Relaxed structures from a DFT study of these cases:
- interstitial S in Mo2C (Pbcn)
- a neutral C vacancy in Mo2C (Pbcn)
- S trapped at a vacancy of C in Mo2C (Pbcn)
- a neutral Mo vacancy in Mo2C (Pbcn)
- S trapped at a vacancy of Mo in Mo2C (Pbcn)
- S migration by the interstitial mechanism in Mo2C (Pbcn); at rest S takes a site of C and pushes that atom out

They can include metastable forms, forms that only their symmetry keeps from distorting, and reference structures, such as a clean host or a free molecule. Many lattices were held, and may come from another functional. Learned potentials proposed many of the starting structures, and made any amorphous part.

A supercell (48 C, 96 Mo and 1 S atoms), relaxed in r2SCAN:
145
Lattice="0 -6.053 -10.4277 0 -6.053 10.4277 -14.1713 -6.053 0" pbc="T T T"
Mo -13.005 -11.366 -10.009
C -9.447 -9.823 -9.123
C -2.362 -6.799 -9.11
Mo -10.603 -11.367 -8.236
Mo -5.932 -8.331 -8.248
Mo -1.155 -5.308 -8.24
Mo -13.007 -12.84 -7.415
Mo -8.264 -9.822 -7.406
Mo -3.566 -6.793 -7.389
C -11.804 -11.366 -6.52
C -9.453 -8.339 -6.521
C -4.746 -8.318 -6.53
C -2.356 -5.309 -6.513
Mo -6.011 -9.78 -5.677
Mo -10.594 -12.834 -5.632
Mo -10.653 -9.816 -5.624
Mo -5.911 -6.777 -5.645
Mo -1.151 -6.789 -5.624
Mo -1.181 -3.792 -5.646
Mo -12.908 -14.364 -4.832
Mo -12.999 -11.375 -4.8
Mo -8.302 -11.37 -4.799
Mo -12.951 -8.351 -4.79
Mo -3.572 -8.357 -4.788
Mo -8.259 -8.336 -4.805
Mo -3.581 -5.34 -4.809
C -7.1 -12.857 -3.91
C -11.789 -12.836 -3.901
C -2.361 -9.865 -3.909
C -14.151 -9.847 -3.905
C -9.447 -9.82 -3.913
C -4.925 -9.789 -3.911
C -7.106 -6.783 -3.918
C -2.362 -6.808 -3.91
Mo -10.635 -14.389 -3.015
Mo -10.603 -11.361 -3.019
Mo -5.918 -11.392 -2.997
Mo -1.15 -8.356 -3.033
Mo -10.647 -8.343 -3.015
Mo -5.987 -8.311 -2.987
Mo -5.896 -5.322 -3.019
Mo -1.142 -5.341 -3.011
Mo -1.19 -2.423 -2.939
Mo -12.984 -12.829 -2.174
Mo -8.295 -12.846 -2.192
Mo -3.601 -9.859 -2.202
Mo -12.938 -9.808 -2.19
Mo -8.257 -9.82 -2.188
Mo -12.975 -6.813 -2.174
Mo -8.3 -6.781 -2.187
Mo -3.572 -6.79 -2.194
Mo -3.544 -3.795 -2.172
Mo -12.882 -15.832 -2.142
C -14.149 -14.371 -1.289
C -9.441 -14.393 -1.298
C -11.796 -11.358 -1.291
C -7.106 -11.364 -1.293
C -2.359 -11.337 -1.254
C -14.153 -8.338 -1.278
C -9.447 -8.334 -1.301
C -4.729 -8.336 -1.294
C -7.091 -5.313 -1.299
C -2.367 -5.309 -1.306
Mo -10.63 -15.875 -0.413
Mo -5.915 -12.853 -0.414
Mo -10.591 -12.838 -0.41
Mo -10.646 -9.814 -0.408
Mo -5.953 -9.809 -0.398
Mo -1.2 -9.797 -0.405
Mo -10.599 -6.789 -0.407
Mo -5.888 -6.787 -0.405
Mo -1.158 -6.793 -0.429
Mo -5.94 -3.773 -0.402
Mo -1.197 -3.776 -0.415
Mo -1.144 -0.727 -0.384
Mo -12.963 -14.384 0.428
Mo -8.249 -14.391 0.42
Mo -13.008 -11.372 0.416
Mo -8.298 -11.363 0.416
Mo -3.57 -11.375 0.432
Mo -12.959 -8.336 0.427
Mo -8.25 -8.335 0.415
Mo -3.531 -8.349 0.405
Mo -8.291 -5.314 0.417
Mo -3.569 -5.308 0.42
Mo -3.518 -2.286 0.41
C -14.165 -15.87 1.306
C -11.789 -12.84 1.295
C -7.105 -12.84 1.314
C -14.164 -9.82 1.305
C -9.447 -9.813 1.304
C -4.731 -9.82 1.304
C -11.803 -6.791 1.303
C -7.091 -6.792 1.305
C -2.362 -6.799 1.29
C -4.73 -3.764 1.302
Mo -10.646 -14.391 2.189
Mo -10.597 -11.363 2.193
Mo -5.887 -11.372 2.193
Mo -10.645 -8.335 2.194
Mo -5.935 -8.336 2.182
Mo -1.206 -8.339 2.197
Mo -5.889 -5.313 2.191
Mo -1.155 -5.321 2.177
Mo -1.194 -2.297 2.203
Mo -12.955 -15.88 3.01
Mo -12.978 -12.853 3.022
Mo -8.304 -12.837 3.018
Mo -12.942 -9.809 3.007
Mo -8.249 -9.814 3.017
Mo -3.527 -9.829 3.025
Mo -8.296 -6.789 3.016
Mo -3.58 -6.78 2.992
Mo -3.524 -3.744 3.013
C -14.135 -14.414 3.895
C -11.789 -11.364 3.902
C -7.099 -11.358 3.9
C -14.166 -8.336 3.902
C -9.448 -8.334 3.909
C -4.741 -8.338 3.888
C -7.099 -5.317 3.902
C -2.369 -5.282 3.863
Mo -1.098 -6.786 4.619
Mo -10.6 -12.846 4.801
Mo -10.638 -9.82 4.797
Mo -5.956 -9.808 4.799
Mo -5.92 -6.813 4.783
Mo -1.125 -3.803 4.81
Mo -3.7 -5.137 5.506
Mo -12.978 -11.392 5.605
Mo -8.291 -11.361 5.627
Mo -3.536 -8.467 5.553
Mo -8.248 -8.344 5.624
C -11.796 -12.857 6.518
C -13.969 -9.789 6.52
C -9.448 -9.82 6.521
C -4.743 -9.847 6.514
S -2.35 -6.772 6.518
Mo -10.593 -11.37 7.407
Mo -5.942 -8.351 7.398
Mo -1.022 -5.131 7.537
Mo -8.242 -9.816 8.233
Mo -3.628 -6.785 8.406
C -11.797 -11.37 9.134
C -4.759 -8.361 9.14

A supercell (48 C, 96 Mo and 1 S atoms), relaxed in r2SCAN:
145
Lattice="0 -6.053 -10.4277 0 -6.053 10.4277 -14.1713 -6.053 0" pbc="T T T"
C -9.478 -9.816 -9.139
C -2.35 -6.793 -9.13
Mo -5.918 -8.325 -8.274
Mo -10.62 -11.362 -8.241
Mo -1.16 -5.301 -8.243
Mo -13.015 -12.835 -7.408
Mo -8.3 -9.832 -7.41
Mo -3.552 -6.775 -7.408
C -4.689 -8.282 -6.567
C -11.811 -11.361 -6.517
C -9.461 -8.339 -6.521
C -2.353 -5.298 -6.512
Mo -6.015 -9.778 -5.949
Mo -10.597 -12.832 -5.625
Mo -10.647 -9.827 -5.623
Mo -5.903 -6.768 -5.644
Mo -1.151 -6.782 -5.635
Mo -12.929 -14.374 -4.833
Mo -13.012 -11.37 -4.802
Mo -8.313 -11.396 -4.801
Mo -12.972 -8.342 -4.804
Mo -8.256 -8.332 -4.822
Mo -3.547 -8.297 -4.799
Mo -3.578 -5.33 -4.811
C -11.806 -12.836 -3.905
S -5.191 -9.875 -3.897
C -14.168 -9.826 -3.908
C -9.417 -9.826 -3.907
C -2.404 -9.827 -3.911
C -2.356 -6.789 -3.906
C -7.146 -6.745 -3.931
Mo -1.16 -8.336 -3.053
Mo -10.657 -14.392 -3.013
Mo -10.602 -11.364 -3.021
Mo -10.646 -8.348 -3.028
Mo -5.894 -5.292 -3.02
Mo -1.139 -5.327 -3.01
Mo -1.184 -2.291 -3.016
Mo -5.999 -8.088 -2.865
Mo -5.847 -11.689 -2.834
Mo -12.94 -15.866 -2.168
Mo -12.999 -12.836 -2.178
Mo -8.328 -12.837 -2.175
Mo -12.959 -9.816 -2.196
Mo -8.245 -9.8 -2.167
Mo -8.329 -6.756 -2.178
Mo -3.543 -6.785 -2.179
Mo -3.524 -3.785 -2.183
Mo -3.533 -9.824 -2.128
C -14.164 -14.387 -1.296
C -9.459 -14.391 -1.292
C -11.799 -11.36 -1.299
C -7.122 -11.367 -1.261
C -2.351 -11.371 -1.298
C -14.165 -8.34 -1.301
C -9.45 -8.333 -1.302
C -7.098 -5.296 -1.294
C -2.35 -5.304 -1.302
C -4.704 -8.317 -1.234
Mo -10.665 -15.869 -0.416
Mo -5.881 -12.875 -0.376
Mo -10.608 -12.842 -0.402
Mo -10.655 -9.813 -0.414
Mo -5.95 -9.803 -0.375
Mo -1.204 -9.813 -0.409
Mo -10.618 -6.796 -0.41
Mo -5.891 -6.773 -0.394
Mo -1.158 -6.797 -0.425
Mo -5.928 -3.766 -0.411
Mo -1.188 -3.767 -0.421
Mo -1.141 -0.729 -0.41
Mo -13.019 -17.423 0.413
Mo -12.972 -14.393 0.417
Mo -8.254 -14.399 0.426
Mo -13.01 -11.367 0.41
Mo -8.307 -11.362 0.434
Mo -3.566 -11.377 0.415
Mo -3.511 -8.355 0.436
Mo -12.965 -8.342 0.415
Mo -8.256 -8.338 0.417
Mo -8.3 -5.303 0.418
Mo -3.547 -5.302 0.423
Mo -3.503 -2.289 0.411
C -14.167 -15.868 1.307
C -11.817 -12.841 1.307
C -7.116 -12.84 1.318
C -14.169 -9.823 1.301
C -9.459 -9.813 1.306
C -4.724 -9.83 1.319
C -11.815 -6.794 1.304
C -7.107 -6.797 1.308
C -2.351 -6.791 1.304
C -4.719 -3.768 1.294
Mo -10.664 -14.391 2.194
Mo -10.614 -11.361 2.193
Mo -5.888 -11.37 2.199
Mo -10.661 -8.34 2.192
Mo -5.933 -8.338 2.193
Mo -1.201 -8.34 2.198
Mo -5.878 -5.325 2.177
Mo -1.15 -5.316 2.193
Mo -1.198 -2.296 2.193
Mo -12.967 -15.869 3.022
Mo -13.012 -12.844 3.025
Mo -8.31 -12.836 3.025
Mo -12.953 -9.809 3.006
Mo -8.256 -9.815 3.021
Mo -3.526 -9.818 3.035
Mo -8.311 -6.805 3.011
Mo -3.567 -6.79 3.015
Mo -3.49 -3.74 2.983
C -11.808 -11.366 3.908
C -7.104 -11.35 3.904
C -14.166 -8.33 3.897
C -9.464 -8.34 3.911
C -4.727 -8.333 3.912
C 0 -8.341 3.909
C -7.134 -5.347 3.884
C -2.365 -5.303 3.892
Mo -10.608 -12.849 4.801
Mo -10.657 -9.818 4.797
Mo -5.932 -9.813 4.803
Mo -1.198 -9.821 4.796
Mo -5.911 -6.811 4.785
Mo -1.165 -6.805 4.791
Mo -1.151 -3.792 4.796
Mo -12.997 -11.402 5.62
Mo -8.314 -11.353 5.619
Mo -8.263 -8.358 5.627
Mo -3.516 -8.347 5.621
Mo -3.544 -5.34 5.611
C -11.797 -12.864 6.521
C -14.013 -9.819 6.505
C -9.465 -9.818 6.527
C -4.705 -9.829 6.507
C -7.134 -6.834 6.515
C -2.353 -6.816 6.519
Mo -10.613 -11.366 7.406
Mo -5.949 -8.387 7.407
Mo -1.158 -5.292 7.386
Mo -12.989 -12.866 8.245
Mo -8.261 -9.812 8.249
Mo -3.525 -6.854 8.267
C -11.811 -11.37 9.129
C -4.726 -8.351 9.128

A supercell (48 C, 96 Mo and 1 S atoms), relaxed in r2SCAN:
145
Lattice="0 -6.053 -10.4277 0 -6.053 10.4277 -14.1713 -6.053 0" pbc="T T T"
Mo -12.998 -11.374 -10.004
C -9.449 -9.818 -9.123
C -2.363 -6.822 -9.075
Mo -10.604 -11.366 -8.239
Mo -5.928 -8.336 -8.239
Mo -1.147 -5.317 -8.219
Mo -13.003 -12.839 -7.411
Mo -8.256 -9.824 -7.411
Mo -3.57 -6.785 -7.383
C -11.802 -11.365 -6.52
C -9.445 -8.345 -6.524
C -4.729 -8.336 -6.524
C -2.355 -5.307 -6.506
Mo -5.977 -9.808 -5.666
Mo -10.593 -12.836 -5.633
Mo -10.642 -9.822 -5.63
Mo -5.901 -6.782 -5.644
Mo -1.137 -6.782 -5.629
Mo -12.905 -14.368 -4.845
Mo -13.006 -11.369 -4.804
Mo -8.294 -11.372 -4.798
Mo -12.96 -8.344 -4.805
Mo -8.253 -8.336 -4.806
Mo -3.567 -5.331 -4.803
Mo -3.583 -8.332 -4.748
C -11.794 -12.837 -3.91
C -14.165 -9.828 -3.913
C -9.44 -9.823 -3.914
C -4.919 -9.808 -3.917
C -2.351 -9.822 -3.937
C -7.098 -6.779 -3.92
C -2.353 -6.803 -3.908
Mo -1.133 -8.338 -3.076
Mo -10.645 -14.391 -3.014
Mo -10.597 -11.366 -3.027
Mo -5.917 -11.4 -3.02
Mo -10.641 -8.347 -3.02
Mo -6.017 -8.32 -2.982
Mo -5.894 -5.31 -3.025
Mo -1.15 -5.327 -3.014
Mo -1.182 -2.294 -3.028
Mo -3.641 -9.716 -2.255
Mo -12.905 -15.844 -2.159
Mo -12.982 -12.829 -2.181
Mo -8.295 -12.846 -2.193
Mo -12.95 -9.824 -2.204
Mo -8.256 -9.82 -2.186
Mo -12.977 -6.816 -2.193
Mo -8.299 -6.781 -2.191
Mo -3.583 -6.783 -2.197
Mo -3.52 -3.771 -2.196
C -14.14 -14.361 -1.3
C -9.446 -14.391 -1.299
C -11.788 -11.359 -1.298
C -7.093 -11.369 -1.297
S -2.307 -11.336 -1.307
C -14.141 -8.365 -1.312
C -9.448 -8.334 -1.302
C -4.777 -8.297 -1.282
C -7.098 -5.302 -1.305
C -2.371 -5.309 -1.31
Mo -10.639 -15.872 -0.413
Mo -5.895 -12.853 -0.406
Mo -10.597 -12.842 -0.408
Mo -10.644 -9.818 -0.413
Mo -5.966 -9.803 -0.393
Mo -10.602 -6.793 -0.413
Mo -5.901 -6.767 -0.403
Mo -1.147 -6.774 -0.424
Mo -5.939 -3.769 -0.407
Mo -1.196 -3.77 -0.421
Mo -1.197 -9.652 -0.314
Mo -1.085 -0.852 -0.311
Mo -12.939 -14.399 0.424
Mo -8.245 -14.392 0.415
Mo -13.002 -11.372 0.413
Mo -8.288 -11.361 0.415
Mo -12.941 -8.363 0.42
Mo -8.248 -8.334 0.414
Mo -3.546 -8.323 0.424
Mo -8.295 -5.306 0.419
Mo -3.561 -5.301 0.42
Mo -3.532 -2.294 0.415
Mo -3.644 -11.408 0.549
C -14.143 -15.872 1.329
C -11.803 -12.843 1.307
C -7.093 -12.846 1.304
C -14.165 -9.836 1.298
C -9.443 -9.815 1.303
C -4.748 -9.805 1.317
C -11.806 -6.797 1.3
C -7.096 -6.787 1.308
C -2.363 -6.794 1.297
C -4.731 -3.766 1.306
Mo -10.645 -14.392 2.19
Mo -10.591 -11.368 2.185
Mo -5.909 -11.36 2.198
Mo -10.643 -8.336 2.191
Mo -5.941 -8.33 2.203
Mo -1.202 -8.33 2.193
Mo -5.888 -5.313 2.198
Mo -1.155 -5.321 2.188
Mo -1.197 -2.314 2.2
Mo -12.956 -15.873 3.032
Mo -13.004 -12.842 3.022
Mo -8.299 -12.843 3.013
Mo -12.937 -9.817 2.997
Mo -8.248 -9.817 3.021
Mo -3.525 -9.82 3.023
Mo -8.296 -6.787 3.017
Mo -3.577 -6.783 3.013
Mo -3.529 -3.762 3.01
C -14.162 -14.394 3.907
C -11.777 -11.37 3.887
C -7.11 -11.362 3.915
C -14.153 -8.334 3.895
C -9.445 -8.332 3.909
C -4.728 -8.34 3.905
C -7.098 -5.319 3.906
C -2.369 -5.309 3.895
Mo -10.591 -12.848 4.796
Mo -10.637 -9.822 4.792
Mo -5.931 -9.821 4.8
Mo -1.192 -9.823 4.796
Mo -5.905 -6.809 4.785
Mo -1.162 -6.799 4.771
Mo -1.143 -3.797 4.789
Mo -12.941 -11.395 5.619
Mo -8.297 -11.363 5.63
Mo -3.527 -8.354 5.615
Mo -8.249 -8.347 5.626
Mo -3.587 -5.283 5.617
C -11.78 -12.868 6.519
C -13.974 -9.813 6.494
C -9.452 -9.818 6.519
C -4.722 -9.835 6.511
C -7.101 -6.814 6.513
C -2.374 -6.828 6.472
Mo -1.046 -5.34 7.185
Mo -10.595 -11.369 7.409
Mo -5.936 -8.357 7.399
Mo -8.249 -9.813 8.232
Mo -3.618 -6.893 8.155
C -11.803 -11.367 9.13
C -4.743 -8.364 9.132

A supercell (47 C, 96 Mo and 1 S atoms), relaxed in r2SCAN:
144
Lattice="0 -6.053 -10.4277 0 -6.053 10.4277 -14.1713 -6.053 0" pbc="T T T"
C -9.441 -9.817 -9.127
C -2.371 -6.789 -9.118
Mo -10.596 -11.364 -8.25
Mo -5.931 -8.341 -8.235
Mo -1.16 -5.311 -8.232
Mo -13.006 -12.855 -7.408
Mo -8.246 -9.816 -7.405
Mo -3.578 -6.797 -7.412
C -11.783 -11.364 -6.548
C -9.447 -8.332 -6.52
C -4.732 -8.341 -6.518
C -2.385 -5.326 -6.523
Mo -10.579 -12.84 -5.635
Mo -10.637 -9.816 -5.64
Mo -5.934 -9.818 -5.629
Mo -5.882 -6.792 -5.624
Mo -1.18 -6.815 -5.642
Mo -12.993 -11.508 -4.89
Mo -12.954 -14.415 -4.806
Mo -8.286 -11.368 -4.799
Mo -8.243 -8.34 -4.8
Mo -3.536 -8.349 -4.8
Mo -3.584 -5.328 -4.792
C -11.786 -12.874 -3.913
C -7.084 -12.848 -3.91
C -9.451 -9.82 -3.912
C -4.736 -9.821 -3.907
C 0 -9.824 -3.91
C -7.088 -6.795 -3.911
C -2.386 -6.821 -3.908
S 0.001 -3.797 -3.91
Mo -10.636 -14.402 -3.021
Mo -10.588 -11.382 -3.029
Mo -5.887 -11.368 -3.018
Mo -1.217 -8.361 -3.015
Mo -10.636 -8.332 -3.012
Mo -5.927 -8.338 -3.019
Mo -5.886 -5.315 -3.022
Mo -1.18 -5.454 -2.932
Mo -12.967 -15.874 -2.194
Mo -12.992 -12.868 -2.179
Mo -8.289 -12.844 -2.197
Mo -8.247 -9.822 -2.194
Mo -3.532 -9.817 -2.189
Mo -8.285 -6.791 -2.194
Mo -3.593 -6.787 -2.186
Mo -3.535 -3.763 -2.181
Mo -12.889 -9.765 -2.035
C -14.17 -14.392 -1.306
C -9.44 -14.393 -1.303
C -11.786 -11.379 -1.298
C -7.088 -11.366 -1.304
C -2.369 -11.353 -1.302
C -9.438 -8.336 -1.302
C -4.73 -8.341 -1.297
C -7.083 -5.31 -1.303
C -2.389 -5.311 -1.272
C -0.011 -2.254 -1.258
Mo -10.644 -15.871 -0.414
Mo -10.594 -12.85 -0.408
Mo -5.887 -12.845 -0.415
Mo -10.618 -9.83 -0.413
Mo -5.935 -9.816 -0.416
Mo -1.201 -9.818 -0.417
Mo -10.6 -6.792 -0.414
Mo -5.887 -6.79 -0.412
Mo -1.165 -6.802 -0.413
Mo -5.925 -3.763 -0.415
Mo -1.223 -3.755 -0.385
Mo -13.004 -17.419 0.412
Mo -12.961 -14.39 0.41
Mo -8.241 -14.394 0.414
Mo -13.012 -11.364 0.411
Mo -8.285 -11.367 0.415
Mo -3.568 -11.358 0.418
Mo -12.97 -8.343 0.436
Mo -8.24 -8.338 0.413
Mo -3.526 -8.344 0.418
Mo -8.282 -5.309 0.413
Mo -3.576 -5.311 0.429
Mo -3.527 -2.284 0.421
C -14.167 -15.876 1.292
C -11.801 -12.842 1.297
C -7.086 -12.849 1.304
C -9.428 -9.818 1.313
C -4.744 -9.818 1.294
C -11.801 -6.793 1.3
C -7.086 -6.79 1.304
C -2.37 -6.793 1.306
C -4.73 -3.764 1.306
C -0.005 -3.77 1.314
Mo -10.644 -14.389 2.186
Mo -10.604 -11.358 2.189
Mo -5.887 -11.367 2.192
Mo -10.646 -8.344 2.189
Mo -5.932 -8.338 2.194
Mo -1.202 -8.343 2.171
Mo -5.889 -5.309 2.194
Mo -1.168 -5.313 2.195
Mo -1.211 -2.284 2.196
Mo -12.949 -15.861 2.992
Mo -13.007 -12.828 3.009
Mo -8.284 -12.845 3.022
Mo -12.97 -9.818 3.024
Mo -8.236 -9.816 3.023
Mo -3.553 -9.83 3.02
Mo -8.285 -6.79 3.019
Mo -3.572 -6.792 3.021
Mo -3.527 -3.765 3.021
C -14.161 -14.36 3.865
C -11.803 -11.353 3.909
C -7.083 -11.366 3.911
C -9.441 -8.341 3.904
C -4.734 -8.336 3.909
C -7.088 -5.311 3.91
C -2.37 -5.309 3.907
C -0.002 -2.286 3.913
Mo -1.283 -9.765 4.643
Mo -10.59 -12.825 4.79
Mo -10.64 -9.817 4.796
Mo -5.925 -9.822 4.801
Mo -5.886 -6.791 4.801
Mo -1.172 -6.781 4.795
Mo -1.205 -3.768 4.801
Mo -12.897 -14.298 5.536
Mo -13.012 -11.367 5.625
Mo -8.284 -11.367 5.625
Mo -8.244 -8.338 5.626
Mo -3.535 -8.332 5.619
Mo -3.578 -5.306 5.622
C -11.784 -12.822 6.526
C -9.436 -9.821 6.514
C -4.721 -9.82 6.519
C -2.387 -6.769 6.508
Mo -10.594 -11.359 7.413
Mo -5.929 -8.34 7.407
Mo -1.16 -5.314 7.41
Mo -1.275 -8.246 7.498
Mo -13 -12.833 8.24
Mo -8.238 -9.818 8.236
Mo -3.582 -6.772 8.245
C -11.802 -11.362 9.128
C -4.725 -8.332 9.127
Mo -1.165 -6.774 10.026

A supercell (48 C, 95 Mo and 1 S atoms), relaxed in r2SCAN:
144
Lattice="0 -6.053 -10.4277 0 -6.053 10.4277 -14.1713 -6.053 0" pbc="T T T"
C -9.443 -9.815 -9.126
C -2.577 -6.799 -9.051
Mo -1.195 -5.359 -8.272
Mo -10.584 -11.363 -8.213
Mo -5.948 -8.345 -8.227
Mo -12.978 -12.876 -7.396
Mo -8.244 -9.815 -7.408
Mo -3.634 -6.753 -7.347
C -11.801 -11.364 -6.514
C -9.458 -8.337 -6.514
C -4.736 -8.348 -6.512
C -2.368 -5.304 -6.511
Mo -10.603 -12.854 -5.627
Mo -10.652 -9.816 -5.623
Mo -5.932 -9.823 -5.627
Mo -5.912 -6.806 -5.618
Mo -1.152 -6.783 -5.63
Mo -12.97 -14.395 -4.807
Mo -13.013 -11.379 -4.81
Mo -8.285 -11.368 -4.801
Mo -12.968 -8.337 -4.806
Mo -8.257 -8.336 -4.797
Mo -3.529 -8.336 -4.795
Mo -3.566 -5.307 -4.787
C -11.807 -12.856 -3.911
C -7.083 -12.851 -3.91
C -9.451 -9.824 -3.909
C -4.73 -9.821 -3.918
C 0.001 -9.816 -3.917
C -7.097 -6.79 -3.898
C -2.366 -6.794 -3.917
C -0.006 -3.784 -3.934
Mo -10.647 -14.399 -3.019
Mo -10.584 -11.388 -3.026
Mo -5.87 -11.371 -3.021
Mo -10.649 -8.336 -3.02
Mo -5.939 -8.343 -3.019
Mo -1.198 -8.324 -3.034
Mo -5.884 -5.309 -3.026
Mo -1.153 -5.33 -3.029
Mo -1.179 -2.325 -3.028
Mo -12.98 -15.888 -2.194
Mo -13.002 -12.852 -2.188
Mo -8.283 -12.841 -2.196
Mo -12.93 -9.856 -2.247
Mo -8.248 -9.822 -2.193
Mo -3.528 -9.778 -2.211
Mo -8.284 -6.79 -2.185
Mo -3.569 -6.788 -2.195
Mo -3.509 -3.741 -2.186
C -14.131 -8.445 -1.377
C -14.166 -14.391 -1.308
C -9.431 -14.384 -1.313
C -11.789 -11.382 -1.306
C -7.08 -11.361 -1.301
C -2.366 -11.373 -1.323
C -9.441 -8.342 -1.305
C -4.741 -8.327 -1.304
C -7.083 -5.305 -1.302
C -2.372 -5.314 -1.318
Mo -10.621 -15.871 -0.43
Mo -10.605 -12.862 -0.411
Mo -5.887 -12.846 -0.413
Mo -10.626 -9.84 -0.421
Mo -5.938 -9.808 -0.405
Mo -1.229 -9.807 -0.432
Mo -10.607 -6.811 -0.416
Mo -5.885 -6.783 -0.412
Mo -1.167 -6.8 -0.429
Mo -5.93 -3.756 -0.425
Mo -1.182 -3.811 -0.437
S -0.462 -0.6 0.196
Mo -12.975 -14.385 0.41
Mo -8.24 -14.393 0.41
Mo -13.002 -11.357 0.407
Mo -8.283 -11.372 0.415
Mo -3.556 -11.35 0.386
Mo -12.967 -8.354 0.399
Mo -8.238 -8.342 0.413
Mo -3.523 -8.338 0.409
Mo -8.281 -5.311 0.419
Mo -3.571 -5.315 0.409
Mo -3.518 -2.301 0.434
Mo -12.878 -17.287 0.502
C -11.806 -12.847 1.303
C -7.086 -12.846 1.31
C -9.443 -9.828 1.3
C -4.717 -9.825 1.301
C -0.058 -9.805 1.299
C -11.765 -6.81 1.327
C -7.081 -6.794 1.306
C -2.371 -6.793 1.301
C -4.717 -3.755 1.296
C -0.021 -3.763 1.298
Mo -10.649 -14.395 2.193
Mo -10.608 -11.366 2.199
Mo -5.897 -11.358 2.206
Mo -10.638 -8.357 2.198
Mo -5.927 -8.343 2.192
Mo -1.207 -8.322 2.204
Mo -5.891 -5.301 2.188
Mo -1.156 -5.326 2.19
Mo -1.199 -2.232 2.15
Mo -12.977 -15.881 3.016
Mo -13.012 -12.843 3.014
Mo -8.295 -12.849 3.027
Mo -12.989 -9.83 3.027
Mo -8.248 -9.828 3.022
Mo -3.527 -9.806 3.027
Mo -8.282 -6.8 3.023
Mo -3.572 -6.776 3.016
Mo -3.525 -3.758 3.02
C -14.168 -14.382 3.909
C -11.813 -11.368 3.914
C -7.086 -11.366 3.917
C -9.443 -8.347 3.913
C -4.727 -8.33 3.912
C -7.086 -5.313 3.908
C -2.362 -5.307 3.904
C -0.009 -2.28 3.905
Mo -10.624 -12.855 4.818
Mo -10.649 -9.824 4.799
Mo -5.931 -9.815 4.807
Mo -1.201 -9.819 4.78
Mo -5.887 -6.791 4.801
Mo -1.159 -6.787 4.803
Mo -1.207 -3.756 4.793
Mo -13.022 -11.358 5.628
Mo -8.293 -11.364 5.631
Mo -8.24 -8.342 5.628
Mo -3.518 -8.335 5.629
Mo -3.557 -5.312 5.631
C -9.452 -9.823 6.517
C -4.719 -9.811 6.525
C -2.351 -6.811 6.535
C -11.847 -12.844 6.552
Mo -10.608 -11.366 7.412
Mo -5.928 -8.341 7.417
Mo -1.212 -5.284 7.395
Mo -13.049 -12.854 8.243
Mo -8.239 -9.819 8.228
Mo -3.603 -6.713 8.217
C -11.811 -11.377 9.125
C -4.691 -8.307 9.13
